## PtY2Si (#38), neutral Si monovacancy, pure-element reservoirs, 24-atom supercell
GAM results
remark: doubtful: it includes the strain energy of another functional's geometry
E_form: 1.49 eV

## InNb (#139), neutral Nb-on-In antisite defect, 24-atom host supercell, Nb-rich regime
r2SCAN meta-GGA results
E_form: 0.90 eV

## SrLaNiO4 (Cmcm), Zr substituting for La, 1 in 4
BLYP results
density of states within about 0.4 eV of the Fermi energy: 0.217 states/eV per atom
spin polarisation in the vicinity of the Fermi level: -2.33 %
total spin magnetic moment of the cell: 3.938 μB
highest spin moment of any atom: 1.125 μB

## RhGaSb (F-43m), neutral Rh-on-Sb antisite, 24-atom cell
GGA-PBEsol results
density of states within about 0.4 eV of the Fermi energy: 0.468 states/eV per atom